Simulation summary

formula & symmetry & system & functional & remark & effective mass of electrons [m_e] \\
\hline
Br3In & - & 2D sheet & r²SCAN & - & 0.70 \\
Ge2Sc2Te5 & No. 164 & - & GGA-PBE & - & 0.51 \\
CaH2O2 & - & 2D sheet & PBEsol+D3(BJ) & - & 0.63 \\
MnO6Se2 & No. 14 & +1.5% uniaxial strain parallel to [001] & r²SCAN & doubtful & 1.19 \\
AsCsF6 & No. 148 & - & r²SCAN & - & 0.87 \\
MoS2Se2W & No. 6 & biaxial ε∥ = -1%, (001) plane & GFN1-xTB (tight binding) & doubtful & 0.89 \\
SbScSe2Te & No. 160 & - & PBE+D3(BJ) & - & 0.56 \\
GeO8Si2Sn & No. 47 & biaxial ε∥ = +3%, (001) plane & PW91 & - & 0.25 \\
Ge3N8Si3 & No. 9 & biaxial ε∥ = +1.5%, (001) plane & GGA-PBE & - & 0.36 \\
HfZr2GeO8 & P-4m2 & - & GGA-PBE & - & 0.36 \\
Al5InSe3Te3 & - & 2D sheet, +4% equibiaxial in-plane strain & GGA-PBEsol & - & 0.21 \\
MgO2Zn & No. 8 & biaxial ε∥ = +2%, (100) plane & GGA-PBEsol & - & 0.26 \\